Simulation summary

| Crystal | Symmetry | Case | Functional | Computed electronic band gap [eV] | observed |
|---|---|---|---|---|---|
| monoclinic GaAl5P5As | Cm, No. 8 | under biaxial strain of +1% in the (001) plane | hybrid DFT (HSE06) | 2.16 | - |
| COS | R3m | - | HSE06+D3 | 6.18 | - |
| cubic LuAl | Pm-3m, No. 221 | uniaxial ε_[001] = +1.6%, ε⊥ = 0 | optB86b-vdW | 0.00 | - |
| orthorhombic Ag2GeSeTe2 | Cmc21, No. 36 | - | DFT (LDA) | 0.00 | - |
| orthorhombic Cs3KCu3Ag | Pmm2, No. 25 | - | hybrid DFT (HSE06) | 0.00 | - |
| cubic Ba2RuH6 | Fm-3m, No. 225 | - | optB88-vdW | 1.87 | - |
| CdAu2Sn | Pm | on the lattice of MgAu2Sn | HSE12 | 0.00 | - |
| tetragonal RhIn2 | I4/mcm, No. 140 | - | HSE03 | 0.00 | - |
| tetragonal BiIn | P4/mmm, No. 123 | - | hybrid DFT (HSE06) | 0.00 | - |
| cubic radium telluride | Fm-3m, No. 225 | - | HISS+SOC | 2.45 | - |
| orthorhombic ZrNb2 | Fmmm, No. 69 | - | hybrid DFT (HSE06) | 0.00 | - |
| MgV2S6 | C2/m | -3% biaxial strain in the (001) plane | hybrid DFT (HSE06) | 1.43 | - |
| orthorhombic InAl3P3Sb | Pmm2, No. 25 | - | DD-RSH-CAM | 1.58 | - |
| orthorhombic Ca3Sn2O7 | Cmmm, No. 65 | - | r2SCAN+rVV10 | 2.74 | - |
| hexagonal LiIBr2 | P63/mmc, No. 194 | +1% [1-100] uniaxial strain | DFT (LDA) | 0.53 | - |
| 2H-silver aluminate | - | - | PBE0 | 3.72 | AgAlO2 (β, cristobalite type): band gap 2.83 eV |